Simulation summary

* AsIn₄P₃ in P3m1, +2.4% uniaxial strain along [0001]: GFN1-xTB (tight binding) frequency of the lowest Γ-point optical mode (negative values denote imaginary frequencies) 31.40 cm^-1
* As₄Ga₂SiZn in I-42m, +2% biaxial strain in the (100) plane: r2SCAN E_strained − E_unstrained 6.704 meV atom⁻¹, average in-plane stress (tensile positive) 2.368 GPa
* Mg₂STe in R3m, +4.5% biaxial strain in the (0001) plane: r2SCAN a 4.461 Å, c lattice constant 20.45 Å, crystal density 2.943 g/cm^3, mean nearest-neighbour distance 2.572 Å, smallest first-neighbour distance of tellurium 2.766 Å, maximum first-shell Te–neighbour separation r_max 2.793 Å
* CaO₆P₂Pd in R3: PBEsol (remark: doubtful) static k value 6.3
* Lu2SbTe in C2/m: GAM DOS near EF (about ±0.4 eV) 0.385 states/eV per atom
* MgCdZn₂O₄ (magnesium cadmium zinc oxide) in P-42m: SevenNet-0 (machine-learned potential) (remark: without LO-TO splitting) highest-frequency Γ mode without LO–TO splitting 493 cm^-1
* MnCo2Al in Fm-3m, +1.6% biaxial strain in the (001) plane, other dimensions held: HSE12s DOS near EF (about ±0.2 eV) 0.257 states/eV per atom, spin polarization near EF -7.08 %, largest single-site spin moment (m_max) 4.315 μB
* MgCdZn₂S₄ (magnesium cadmium zinc sulfide) in I-42m, +0.75% uniaxial strain along [110]: WC calculated electronic band gap 1.89 eV
* HfAuAg intermetallic in I4mm: BEEF-vdW DOS near EF (about ±0.2 eV) 0.581 states/eV per atom, Fermi velocity averaged over the Fermi surface 2.361 10⁵ m/s, orientationally averaged unscreened plasma frequency 2.591 eV, ħω_p,ab 2.647 eV, intraband plasma frequency ωp (E ∥ c) 2.473 eV, orientationally averaged ρλ figure of merit 25.22 10⁻¹⁶ Ω m²
* Cd3Zn2Te5 in I-4m2: PBEsol (remark: without LO-TO splitting) highest-frequency Γ mode without LO–TO splitting 183 cm^-1
* Sc₂CoIn intermetallic in Cmmm: HSE06 (remark: doubtful: it relaxed to a cell whose proportions differ from the given one's by over 8%) calculated electronic band gap 0.00 eV
* Rb₂CdZrO₄ (rubidium cadmium zirconium oxide) in I-4, on the lattice of K2CdZrO4: HSE06 (remark: doubtful: it relaxed to a cell whose proportions differ from the given one's by over 8%; without LO-TO splitting) highest-frequency Γ mode without LO–TO splitting 769 cm^-1
* SrSnV2O8 in P-3m1: PBEsol frequency of the lowest Γ-point optical mode (negative values denote imaginary frequencies) -53.83 cm^-1, direction-averaged optical dielectric constant 3.690, isotropically averaged refractive index n(λ → ∞) 1.921, ne − no -0.074
* SnHgS₂ (tin mercury sulfide) in R-3m: LDA (remark: doubtful: it relaxed to a cell whose proportions differ from the given one's by over 8%; without LO-TO splitting) highest-frequency Γ mode without LO–TO splitting 330 cm^-1
* CuAlGaO₄ (copper aluminum gallium oxide) in Imma: SOGGA DOS near EF (about ±0.4 eV) 0.462 states/eV per atom, spin polarization near EF -68.86 %, largest single-site spin moment (m_max) 0.624 μB
* Mg₃Se₄Te₂Zn₃ in P3m1: PBEsol (remark: without LO-TO splitting) highest-frequency Γ mode without LO–TO splitting 306 cm^-1
* NiCu₃ intermetallic in I4/mmm: HISS calculated electronic band gap 0.00 eV [experiment: Cu0.75Ni0.25 (alloy, Fm-3m): band gap = 0 eV (metallic, no gap)]
* ZrNb₂ReS₈ (zirconium niobium rhenium sulfide) in P3m1, -0.8% biaxial strain in the (0001) plane: LDA magnetization M 0.00 Bohr magnetons per atom
* Nb₃Se (niobium selenide) in Pm-3n: PBEsol+DMFT largest screened d-shell local moment in the paramagnetic phase 0.061 μB, max. instantaneous d moment 1.721 μB, quasiparticle mass enhancement 1/Z 1.083
* Cd3HgZn2Se6 in P3m1: optB88-vdW enthalpy of formation -0.56 eV/atom
* In₄SSeTe₂ in R3m: rVV10 enthalpy of formation -0.39 eV/atom
* Co₄FeRu₃ intermetallic in Im-3m: SCAN+rVV10 magnetization M 1.90 Bohr magnetons per atom
* TaMoAu₂ intermetallic in Pmmm, on the lattice of TaMoIr2: HSE06 calculated electronic band gap 0.00 eV
* Mg₄Se₂Te₃Zn in I-4m2: r2SCAN conduction-band effective mass 0.20 m₀